DFT results

Calculations on PbSi5N8 (Pm) with GLLB-SC yield an average electron effective mass of 0.58 m_e.

Calculations on Pb₂AlTaO₆ (No. 123) with PBEsol (remark: doubtful) yield an average electron effective mass of 0.41 m_e.

Calculations on YScInN₃ (No. 12) with PBE yield an average electron effective mass of 0.39 m_e.

Calculations on ScInN₂ (No. 31) (under uniaxial strain of +0.8% in the [001] direction) with r²SCAN+D3(BJ) yield an average electron effective mass of 0.35 m_e.